Within HISS, extra O atom at an interstitial site near the SiO2/Si3N4 interface (1.4 Å deep in the amorphous Si3N4 measured from interface #2, number of Si bonds 2 for charge +2 e and 2 for charge -2 e) (remark: one site in one model; its depth differs with its charge; the same calculation in HSE06 missed its lab check) is found to have an Et − Ev (0/-2), a-Si3N4 of 2.03 eV.